When O diffusion along the Σ13 (431)[-111] symmetric tilt grain boundary in fcc Cu is calculated with RPBE (remark: the same calculation in r2SCAN missed its lab check), the activation energy including any defect formation (along [-111]) is 0.54 eV, the activation energy including any defect formation (along [2-57]) is 0.89 eV, the activation energy in the easiest direction minus the bulk's is 0.07 eV and the activation energy in the easiest direction minus the bulk's, plus the segregation energy is -0.98 eV.